crystal	space group	theory	net magnetization [μB/atom]
ZnCu2GeTe4	I-42m, No. 121	r2SCAN+rVV10	0.0
Cr2MgSe4	Fd-3m, No. 227	r²SCAN	0.9